Calculated properties

Calculations on SnAlV₄ (P4/mmm, no. 123) with DFT-r2SCAN yield a resistivity–mean free path product along the worst axis of 92.8 ×10⁻¹⁶ Ω m².